When RuAgF7 in C2/c, #15 is calculated with r²SCAN+rVV10, the net moment is 0.0 μB per atom.
We ran GGA-PBE on CrBS3 in R-3, #148 and found that its energy of formation is -0.5 eV per atom.
We ran GGA-PBE on WVB2 in Amm2, #38 and found that its density is 10.87 g/cm³, its cohesive energy is 7.23 eV/atom and its states at Fermi level is 0.46 per eV per atom.
We ran r²SCAN on InK3Br3Cl in Pm-3m, #221 and found that its net moment is 0.0 μB per atom.
We ran r²SCAN on Ta2H in P42/mmc, #131 and found that its density is 15.30 g/cm³, its energy above competing phases is 165 meV/atom, its cohesive energy is 6.11 eV/atom and its states at Fermi level is 0.77 per eV per atom.
When ordered In0.5Al0.5F2 in C2221, #20 is calculated with GGA-PBE, the energy of formation is -2.9 eV per atom.
When Cr2RbO4 in P21/m, #11 is calculated with r²SCAN+U, the density is 4.30 g/cm³, the energy above competing phases is 51 meV/atom and the states at Fermi level is 0.46 per eV per atom.
We ran r²SCAN+rVV10 on Al2CoMg in P21/c, #14 and found that its density is 3.85 g/cm³, its energy above competing phases is 68 meV/atom, its cohesive energy is 3.83 eV/atom and its states at Fermi level is 0.22 per eV per atom.